First-principles data

According to r²SCAN, Cd2HgZnS4 in Cm, #8 has a mean electron mass of 0.13 m_e.
According to r2SCAN-L, tetragonal YNbO4 ((001) biaxial strain, ε = +2%) has a mean electron mass of 2.32 m_e.
According to r²SCAN, SbInF6 in R-3 (remark: doubtful) has a mean electron mass of 0.61 m_e.
According to rMS-RPBEl, CGa4Cl6O in R3m (at 1 GPa) (remark: doubtful) has a mean electron mass of 1.24 m_e.
According to HSE06, ZnSiBiSb in I212121, #24 has a mean electron mass of 0.02 m_e.
According to TASK, SnO in Pmn21, #31 (applied [001]–[010] shear of +1.8%) (remark: doubtful: the differences between the cells may be largely numerical noise or rounding) has a mean electron mass of 0.38 m_e.
According to r²SCAN, BaSr3Zr4O12 in P-42m, #111 ((001) biaxial strain, ε = +1%) has a mean electron mass of 0.65 m_e.
According to SCAN+rVV10, C3H3BrN2O3 in P21/m, #11 has a mean electron mass of 4.65 m_e.
At the BLYP+D3 level, Cs2KAg3O6 in C2/m, #12 (remark: doubtful) shows a mean electron mass of 1.16 m_e.
At the PBEsol level, AgYS2 in Amm2, #38 shows a mean electron mass of 0.48 m_e.
At the TASK level, COTe in R3m (remark: doubtful) shows a mean electron mass of 1.73 m_e.
According to SCAN, KHTeO3 in P-1 has a mean electron mass of 1.08 m_e.
At the PBEsol level, M'-LuTaO4 in P2/c (-2% biaxial strain in the (100) plane) shows a mean electron mass of 1.82 m_e.
According to r2SCAN+D3(BJ), C3H9ClPb in P21/m, #11 (external pressure of 4 GPa) has a mean electron mass of 0.72 m_e.
At the PBEsol level, Na2SnI4 in Cmmm, #65 shows a mean electron mass of 0.43 m_e.
At the r²SCAN level, Li4BaAs2 in R-3m, #166 shows a mean electron mass of 0.44 m_e.
According to TM, MgCN2 in R-3m, #166 (-1% uniaxial deformation along [0001]) has a mean electron mass of 0.96 m_e.
According to LDA, Sr2TeI2 in R-3m, #166 has a mean electron mass of 0.52 m_e.
According to MS2, Li2MnSiSe4 in I-42m, #121 ((001) biaxial strain, ε = +1.5%) has a mean electron mass of 1.76 m_e.
According to r2SCAN+rVV10, W2Mo2Se3Te5 in Cm, #8 (external pressure of 4 GPa) (remark: doubtful) has a mean electron mass of 0.46 m_e.
According to PBEsol, 51R-SiC (+3.6% uniaxial deformation along [0001], cell otherwise fixed) (remark: doubtful) has a mean electron mass of 0.50 m_e. In the lab, unstrained SiC (α, P63mc) shows an electron mass of 0.6 m_e (averaged effective mass).
At the PBEsol level, Be8CoIrAl2 in P-4m2 (at 6 GPa) (remark: doubtful) shows a mean electron mass of 0.37 m_e.
According to PBEsol, Mg2CdZnTe4 in I-42m, #121 has a mean electron mass of 0.12 m_e.
According to r²SCAN, SnHgZn2S4 in I-42m (remark: doubtful: two programs disagree under PBEsol) has a mean electron mass of 0.65 m_e.